At the r2SCAN+U level, NiPt₂O₂(AsO₄) (C2/c) shows an elastic shear modulus of 79.9 GPa, a Young's modulus of elasticity of 206 GPa, a ν of 0.29, a crystal density of 9.01 g cm⁻³, a K of 164 GPa and a universal anisotropy index (5G_V/G_R + K_V/K_R − 6) of 1.1.
At the DFT-r2SCAN level, IrIn₂ (I4/mcm) shows an elastic shear modulus of 42.8 GPa, a Young's modulus of elasticity of 111 GPa, a ν of 0.30, a crystal density of 11.6 g cm⁻³, a K of 91.4 GPa and a universal anisotropy index (5G_V/G_R + K_V/K_R − 6) of 0.55.